Calculated properties

Tm2YSiO5N (Cmc21)
functional: DFT (r2SCAN)
K0: 160 GPa